Compound, Space group, Case, Functional, Remark, Result
niobium monoarsenide, I4_1md, "free-standing (100) slab, 1.73 nm thick,, number of atomic layers N = 10", r2SCAN, "not checked against measurements; magnetic here, unlike the bulk, perhaps spuriously", excess energy over the bulk crystal (0 K) 0.302 eV/atom; excess energy per nominal surface area (0 K) 2.36 J/m²
Si(CH3)2(N(C(CH3)(NCH(CH3)2))(CH(CH3)2)) adsorbed on Co(0001), -, -, optB88-vdW//rev-vdW-DF2, the same calculation in rev-vdW-DF2 missed its lab check, "formation energy (against CH4(g), NH3(g), SiH4(g) and H2(g)) 4.92 eV"
amorphous SiO2 with a free OH surface concentration of 1.4 × 10¹⁴ cm⁻², -, "one impact of a neutral 5 eV F atom, incident along the normal, aimed at a point 0.1 Å from the highest Si atom, on a line that passes 1.28 Å from O at the top and 1.96 Å from H 0.1 Å above the top, slab at 0 K, depths below the host's highest atom, negative above it", r²SCAN molecular dynamics, "one trajectory, not a mean; a learned potential made the glass", distance from the projectile to its nearest atom (at 1.3 fs) 2.87 Å; distance from the projectile to its nearest atom (at 9.9 fs) 2.31 Å; distance from the projectile to its nearest atom (at 18.5 fs) 1.82 Å; distance from the projectile to its nearest atom (at 28 fs) 1.66 Å; distance from the projectile to its nearest atom (at 34 fs) 1.43 Å; distance from the projectile to its nearest atom (at 47.5 fs) 1.79 Å
gallium(III) antimonide, F-43m, under [111] uniaxial compressive stress, r2SCAN, past the first instability in r2SCAN, distance between the Ga-Sb neighbours that the load stretches most (at 16% compressive strain) 2.658 Å; distance between the Ga-Sb neighbours that the load stretches most (at 18% compressive strain) 2.665 Å; distance between the Ga-Sb neighbours that the load stretches most (at 20% compressive strain) 2.680 Å
AB-type thermal TiSi2 ALD with TiF4 (A) and SiH2I2 (B) on Si-terminated C49-TiSi2(021) (lattice constants a < c < b), -, "doses: 10 Pa for 2 s then 100 Pa for 10 s, with 5 s purges", a mean-field microkinetic model on RPBE//rev-vdW-DF2 (worse than guessing on published processes), "this model missed its lab check; some by-products' volatility is assumed; no growth of TiSi2; that may be false, as this functional puts deposition too far uphill", net Si growth per cycle (100 °C) 0.00 atoms/nm²; net Ti growth per cycle (100 °C) 0.00 atoms/nm²; net Si growth per cycle (200 °C) 0.00 atoms/nm²; net Ti growth per cycle (200 °C) 0.00 atoms/nm²; net Si growth per cycle (300 °C) 0.00 atoms/nm²; net Ti growth per cycle (300 °C) 0.00 atoms/nm²
aqueous-phase H2O2 oxidation of the Si(SiH3)(OH)2-SiH3 cluster model of Si at its Si-Si bond, -, "stepwise oxidation mechanism, 4 additional explicit waters, etchant concentration 1 mol/L", PBE0-D3(BJ)/SMD//B3LYP-D4, "this method missed its lab check; in ωB97M-V/SMD it lies below a neighboring minimum, so is no barrier from that side", "Gibbs energy of the first transition state relative to the separated reactants (Si-O forms and H transfer, 25 °C) 63.6 kJ/mol"
"gallium zinc oxide (amorphous, 2 Ga per 1 Zn)", -, "Zn atom (bonded to 4 O; 3.46 Å from the defect) at an O vacancy holding one H (charge +1; as H on metal; the missing O was bonded to 3 Ga; nearest metals Ga at 1.6 Å, Ga at 2.7 Å, Ga at 3.2 Å, Ga at 3.4 Å and Zn at 3.4 Å)", r2SCAN, such values missed their lab check; a learned potential made the glass, quadrupole coupling C_Q of ⁶⁷Zn 33.2 MHz; field-gradient asymmetry η 0.67
bare (110) surface of NiAl, -, "ordered monolayer of the phosphonic acid C18H39O3P (R-PO(OH)2 → RPO3* + H2, R = octadecyl), molecular coverage 3.46 nm⁻², 2 per periodic cell", r²SCAN+rVV10 on rev-vdW-DF2 geometries, not checked against measurements, work function of the uncoated surface 4.88 eV
the aqueous cleavage of the Ge-Si bond of GeH3-SiH3 (a cluster model of SiGe) by water (helped by NH3), -, "3 further explicit waters, etchant at 1 mol/L, direct path with no adduct", PBE0-D3(BJ)/SMD//B3LYP-D4, "this method missed its lab check; no saddle was found, so a constrained structure stands in for it", "Gibbs energy of the first transition state relative to the separated reactants (Ge-O forms, Ge-Si breaks and H transfer, 25 °C) 149.4 kJ/mol"
Zr–N bond cleavage in ZrF3-NH2 (a cluster model of an oxidized zirconium nitride surface) by HF2⁻ in aqueous solution, -, "extra explicit waters: 3, etchant: 1 M, path: new group binds to the metal first", r²SCAN-D4/SMD//B3LYP-D4, this method missed its lab check; includes the metal's uptake of water; the metal may hold too few waters, "Gibbs energy of the reactant complex relative to the separated reactants (25 °C) -142.5 kJ/mol; Gibbs energy of the first transition state relative to the separated reactants (Zr-F forms and H transfer, 25 °C) -121.7 kJ/mol; Gibbs energy of the first intermediate relative to the separated reactants (with the bond whole and a new group other than water on the metal, 25 °C) -174.5 kJ/mol; Gibbs energy of the second transition state relative to the separated reactants (Zr-F forms, 25 °C) -150.8 kJ/mol; Gibbs energy of the second intermediate relative to the separated reactants (with the bond whole and a new group other than water on the metal, 25 °C) -206.1 kJ/mol; Gibbs energy of the third transition state relative to the separated reactants (Zr-N breaks, 25 °C) -165.7 kJ/mol"
aqueous-phase scission of the gallium–nitrogen bond in Ga(NH2)2(NH3)-NHGa(NH2)2(NH3) (a molecular model for GaN) by the F⁻ ion, -, "extra explicit waters: 3, etchant: 1 M, path: new group binds to the metal first", LC-ωPBE-D3(BJ)/SMD//B3LYP-D4, "this method missed its lab check; the metal has fewer neighbors than in many solids, so may react far more easily than its film; the metal may hold too few waters; ωB97M-V's barriers on metals are below measured ones; forms with a further bridge, which can be much lower, were left out", "Gibbs energy barrier at 25 °C (largest rise from the reactants or any minimum reached first) 61.1 kJ/mol; log10 of the Eyring rate per bond in s⁻¹ (25 °C, 1 mol/L of etchant) 2.1"
cubic BAs, F-43m, "interstitial C, in the lowest form on its migration path", PBEsol, not checked against measurements, relaxation volume (charge 0) 11.9 Å³